HSE06 hybrid DFT run on β-cristobalite SiO2 (space group I-42d) finished: average electron effective mass = 0.56 mₑ; vs measured: SiO2 (amorphous): electron mass 0.5 m_e (film, tunnelling effective mass, thermally grown thin oxide, Fowler-Nordheim tunnelling)
HSE06+D3 run on LaClAt2 (space group R3m) finished: average electron effective mass = 0.69 mₑ
DFT-LDA run on HgPbBaO2Br2 (space group Cm) finished: average electron effective mass = 0.70 mₑ
r2SCAN meta-GGA run on AlGa2BiN4 (space group Aem2) finished: average electron effective mass = 0.52 mₑ
mTASK run on Pb3Cd2S3Se2 (space group R-3m) finished: average electron effective mass = 0.22 mₑ
rSCAN run on YMg2AsO6 (space group R3) finished: average electron effective mass = 0.52 mₑ
r2SCAN meta-GGA run on NaNbWO6 (space group P-421m), +0.5% biaxial strain in the (001) plane (remark: doubtful) finished: average electron effective mass = 0.90 mₑ
GGA-PBEsol run on ordered Ba0.5Sr0.5Ga2O4 (space group P1) finished: average electron effective mass = 0.35 mₑ
HSE06+D3(BJ) run on C18H12N4 (space group P-1) finished: average electron effective mass = 1.38 mₑ
mTASK run on CrLiRb2H6 (space group P-3m1) finished: average electron effective mass = 2.14 mₑ
GGA-PBEsol run on La2Ba2O5 (space group P4/mmm), lattice parameters set to Ba2Y2O5 values finished: average electron effective mass = 0.65 mₑ
vdW-DF-cx run on Al2YLaO6 (space group Imm2), under 6 GPa finished: average electron effective mass = 0.75 mₑ
GGA-PBEsol run on BaNa4As2 (space group R-3m) finished: average electron effective mass = 0.08 mₑ
r2SCAN meta-GGA run on SnZnLi2S4 (space group Pc) finished: average electron effective mass = 0.44 mₑ
HSE06 hybrid DFT run on GeH2Br2 (space group C2/m) finished: average electron effective mass = 0.41 mₑ
GGA-PBEsol run on ZnCd5S3Se3 (space group P3m1), -2.25% biaxial (10-10) strain at constant perpendicular cell length finished: average electron effective mass = 0.10 mₑ